DFT results

CO adsorbed on bare Nb(110), coverage 0.81 per nm², intact; RPBE; d_min(C_ads-Nb_surf): 2.04 Å